Computed values

YCoSn in Pnma by r²SCAN -> ρ 6.99 g/cm^3, energy relative to competing phases 64 meV/atom, atomisation energy per atom 4.52 eV atom⁻¹, Fermi-level density of states 0.52 per eV per atom
Na5Zr2F13 in C2/m by r2SCAN+rVV10 -> ρ 3.48 g/cm^3, energy relative to competing phases -12 meV/atom, atomisation energy per atom 5.07 eV atom⁻¹